Calculated properties

Within N12, hexagonal YInO3 (space group P63cm, hexagonal) (remark: doubtful: it includes the strain energy of another functional's geometry) is found to have a ΔHf of -2.57 eV per atom.
Within DFT (r2SCAN), Fe2CoNi4(110) surface (space group I4/mmm, tetragonal) (8.7 Å thick film) is found to have a density of states within about 0.2 eV of the Fermi energy of 0.872 states/eV per atom, a spin polarization near EF of -69.79 % and a highest spin magnetic moment among all atomic sites of 3.243 Bohr magnetons.
Hf2MoPd(110) surface (space group P4/mmm, tetragonal) (4.7 Å thick film) was studied in hybrid DFT (HSE06) (remark: doubtful: it includes the strain energy of another functional's geometry), where its γ_surf equals 2.12 J m-2.
H2InPO5(100) surface (space group P-1, triclinic) (10.4 Å thick film) was studied in rMS-RPBEl, where its EA equals 4.42 eV.
Mn substituting for Cr in ScCrO4 (space group I41/amd) (1 in 6) was studied in DFT (r2SCAN), where its density of states within about 0.4 eV of the Fermi energy equals 0.275 states/eV per atom and its highest spin magnetic moment among all atomic sites equals 1.571 Bohr magnetons.
The (010) surface of ZrPd2Si2 (space group Cmc21) (16.8 Å film) was studied in GAM, where its density of states within about 0.2 eV of the Fermi energy equals 0.484 states/eV per atom.
A P(O) center (5-fold site) in orthorhombic YTiO3 (1 out of 24) was studied in hybrid DFT (HSE06) (remark: doubtful: it includes the strain energy of another functional's geometry), where its substitution energy equals 6.63 eV.
MnCoGa(110) surface (space group I4mm, tetragonal) (6.3 Å thick film) was studied in DFT (PBEsol), where its mean NN distance equals 2.408 angstrom, its film thickness (nucleus to nucleus) equals 4.578 angstrom and its separation of the closest pair of atoms equals 2.319 angstrom.
A Sb(Pt) center (site 1 of 2) in TiSn2Pt2Se10 (space group P3m1, trigonal) (1 out of 6) was studied in hybrid DFT (HSE06), where its theoretical E_LUMO − E_HOMO equals 0.000 eV.
Within PBEsol+DMFT, WMoGeSi3 (space group P4/mmm) is found to have a long-time d-shell moment in the paramagnet (maximum over sites) of 0.033 Bohr magnetons and a max. d-shell μ_inst of 1.680 Bohr magnetons.
Within DFT (PBEsol), Ba2Sr7(10-11) surface (space group P-3m1, trigonal) (10.5 Å thick film) is found to have a γ_surf of 0.42 J m-2.
Within DFT (PBEsol), TaAu2Cu(110) surface (space group P4/mmm, tetragonal) (4.1 Å thick film) is found to have a workfunction of 4.63 eV.
Within hybrid DFT (HSE06), CoTeO3(001) surface (space group Pnma, orthorhombic) (5.3 Å thick film) (remark: not the ground state) is found to have a highest spin magnetic moment among all atomic sites of 2.627 Bohr magnetons.
Within HSEsol, a Zr(Hf) center in HfNi2Cu (space group I4/mmm, tetragonal) (1 out of 8) is found to have a density of states within about 0.4 eV of the Fermi energy of 0.296 states/eV per atom.
Ba3Ni2O6 (space group I4/mmm, tetragonal) was studied in DFT (r2SCAN), where its a-axis lattice constant equals 3.900 angstrom, its unit cell dimension c equals 21.59 angstrom, its mass per unit volume equals 6.324 g/cm³, its mean NN distance equals 2.159 angstrom and its separation of the closest pair of atoms equals 1.908 angstrom.
Within hybrid DFT (HSE06), Hf3Ir2CuAl3(10-10) surface (space group P-62m, hexagonal) (18.6 Å thick film) is found to have a theoretical energy band gap of 0.00 eV.
Within PBEsol+DMFT, a neutral Zr vacancy (14-fold site) in Zr6CoSe2 (space group P31m) (27-atom cell) is found to have a long-time d-shell moment in the paramagnet (maximum over sites) of 0.183 Bohr magnetons and a max. d-shell μ_inst of 1.483 Bohr magnetons.
Within DFT (r2SCAN), Co2IrNi3GeSi5 (space group Pmm2, orthorhombic) is found to have a density of states within about 0.4 eV of the Fermi energy of 0.317 states/eV per atom, a spin polarization near EF of -19.88 %, a highest spin magnetic moment among all atomic sites of 0.697 Bohr magnetons and an alloy formation enthalpy from the Pmm2 parent compounds Co3Ni3GeSi5 and Ir3Ni3GeSi5 of 31.04 meV atom⁻¹.
Within DFT (PBEsol), PdAg2(001) surface (space group I4/mmm, tetragonal) (17.8 Å thick film) (remark: doubtful) is found to have a workfunction of 4.54 eV.
Within DFT (r2SCAN), a Zn(Ga) center in V2RhGa (space group I4/mmm, tetragonal) (1 out of 8) is found to have a density of states within about 0.4 eV of the Fermi energy of 0.684 states/eV per atom.
An Au(Ca) center in davemaoite (CaSiO3) (space group Pm-3m, cubic) (1 out of 8) was studied in LMBJ (remark: doubtful: the cell's symmetry or starting geometry may have kept it from a lower structure), where its theoretical maximum gap around the Fermi energy equals 4.721 eV and its theoretical E_LUMO − E_HOMO equals 0.000 eV.
Ba3Mg2 (space group P4/mmm) was studied in r2SCAN+rVV10, where its mean atomic volume equals 46.0 Å^3/atom.
Y2ScAlO6(11-20) surface (space group R-3, rhombohedral) (5.5 Å thick film) was studied in HSE03, where its theoretical energy band gap equals 4.77 eV.
Ti6N (space group C2/m, monoclinic) was studied in r2SCAN+SOC, where its density of states within about 0.4 eV of the Fermi energy equals 0.824 states/eV per atom.